Li2SiS3 (Cmc21): calculated and measured properties

Density
- calculated, r2SCAN+rVV10: 1.98 g/cm³
- calculated, DFT-PBE: 1.92 g/cm³
- calculated, HSE06+D3: 2.08 g/cm³
- calculated, DFT-r2SCAN: 1.95 g/cm³
- calculated, DFT-PBEsol: 1.987 g/cm³
- calculated, DFT-HSE06: 1.96 g/cm³
- calculated, r2SCANh: 1.96 g/cm³
- lab: 1.97 g/cm³ (equilibrium orthorhombic, calculated from lattice parameters)